Calculated properties

r2SCAN predicts that ZrSnPt6 [Fm-3m] has a density of states within about 0.4 eV of the Fermi level of 0.259 states/eV per atom, a shear modulus (Hill average) of 85.98 GPa, a Young's modulus (Hill average) of 229.6 GPa, a highest zone-centre vibration of the computed cell of 179.8 cm⁻¹, an energy of mixing from ZrPt3 and SnPt3 in the Pm-3m structure of 32.73 meV/atom and a Poisson's ratio (Hill average) of 0.335.
r2SCAN gives AuLa2 [No. 71] a density of states within about 0.4 eV of the Fermi level of 1.339 states/eV per atom, a Drude plasma energy (mean over directions) of 3.936 eV and a resistivity times mean free path, ρλ (mean over directions) of 12.49 10⁻¹⁶ Ω m².